Calculated properties

Sc2FeRu5B2 in P4/mbm | r2SCAN meta-GGA | max. atomic moment: 2.94 μ_B | net magnetization: 0.00 T | absolute value of the spin polarization at EF: 0.0 % | energy change from FM to the most stable non-FM ordering: -36 meV per magnetic atom
BaCuF4 in Cmc2_1 | r2SCAN+rVV10 | max. atomic moment: 0.74 μ_B | net magnetization: 0.00 T | energy change from FM to the most stable non-FM ordering: -34 meV per magnetic atom
Na4Sr2SnAs4 in P6_3cm | HSE06 hybrid DFT | calculated direct gap Eg^dir: 1.07 eV
HfGeO4 in I41/a | HSE06+D3 | net magnetization: 0.00 μB/atom